DFT results

We ran r²SCAN+rVV10 on an unsupported (101) nanosheet comprising 5 cationic layers of t-ZrO2 (P42/nmc) (indexed on a 3.6 × 3.6 × 5.2 Å cell, in-plane lattice relaxed, with areas as cut, bare) (remark: not checked against measurements) and found that its average bond length of 3-fold coordinated surface O is 2.20 Å, its mean Bader charge qB of μ_3-O at the surface is -1.34 e, its average bond length of 4-fold coordinated surface O is 2.19 Å and its mean Bader charge qB of μ_4-O at the surface is -1.34 e.
When a freestanding (111)-oriented Hf0.5Zr0.5O2 thin film 5 cation layers thick, cut from the ferroelectric orthorhombic Pca2_1 phase (polar axis c, Hf and Zr in alternate planes, in-plane lattice relaxed, with areas as cut, with 1 × (OH⁻ added on the positive face and H⁺ added on the negative face) per 45 Å² cell) is calculated with r²SCAN+rVV10 (remark: not checked against measurements), the mean d(M–O_3c) at the P⁺ surface is 2.17 Å, the average q_Bader of O bound to 3 cations (P+ face) is -1.32 e, the mean d(M–O_4c) at the P⁺ surface is 2.17 Å, the average q_Bader of O bound to 4 cations (P+ face) is -1.34 e, the ⟨d(M–OH)⟩ for μ_2-OH on the P+ face is 2.22 Å and the average Bader charge qB of OH bridging 2 cations on the positively polarised face is -0.69 e.